Calculated properties

Calculations on Cu2CdSe6 (space group No. 14) with r²SCAN yield a formation energy of -0.23 eV per atom.
Calculations on KHAs2O6 (space group No. 5) with HSE06 yield a formation energy of -1.29 eV per atom.
With r²SCAN, we obtain for Ra2AcBiO6 (space group No. 87) a formation energy of -2.50 eV per atom.
With r²SCAN, we obtain for VCo5Pt2 (space group No. 59) a formation energy of -0.20 eV per atom.
Calculations on niobium trifluoride (NbF3) (space group No. 221) with GGA-PBE yield a formation energy of -2.66 eV per atom.
Calculations on KBiFe2O5 (space group No. 123) with r2SCAN+rVV10 yield a formation energy of -1.67 eV per atom.
With HSEsol, we obtain for TlBaPO4 (space group No. 164) a formation energy of -2.49 eV per atom.
With r²SCAN, we obtain for Cs4PdSn4 (space group No. 15) a formation energy of -0.43 eV per atom.
Calculations on RaThBr6 (space group No. 148) with r²SCAN yield a formation energy of -2.13 eV per atom.
Calculations on thallium cadmium chloride (TlCdCl3) (space group No. 221) with r²SCAN yield a formation energy of -1.29 eV per atom.
Calculations on K4ZnCrSe4 (space group No. 67) with GGA-PBE yield a formation energy of -0.91 eV per atom.
With r2SCAN+rVV10, we obtain for PbHfCl6 (space group No. 163) a formation energy of -1.89 eV per atom.